DFT results

When an In atom (bonded to 5 O; 3.97 Å from the defect) at interstitial H (charge +1; as a hydroxyl; nearest metals Ga at 2.3 Å, Ga at 2.4 Å, Zn at 2.6 Å, Zn at 2.6 Å and Ga at 2.9 Å) in amorphous InGaZnO4 is calculated with LAK on r2SCAN geometries (remark: such values missed their lab check, which had only other elements; a learned potential made the glass), the quadrupole coupling C_Q of ¹¹⁵In is -234 MHz.